Computed values

Within r2SCAN+U, double perovskite La2CoFeO6 (R-3, No. 148) is found to have a single-crystal elastic constant C11 of 278 GPa, a single-crystal elastic constant C12 of 134 GPa, a single-crystal elastic constant C13 of 118 GPa, a single-crystal elastic constant C33 of 314 GPa, a single-crystal elastic constant C44 of 91.9 GPa and a single-crystal elastic constant C14 of 8.0 GPa.

Sr4LaMg5 (P4/mmm, No. 123) was studied in r2SCAN, where its single-crystal elastic constant C11 equals 31.1 GPa, its single-crystal elastic constant C12 equals 18.7 GPa, its single-crystal elastic constant C13 equals 17.7 GPa, its single-crystal elastic constant C33 equals 29.9 GPa, its single-crystal elastic constant C44 equals 22.0 GPa and its single-crystal elastic constant C66 equals 22.4 GPa.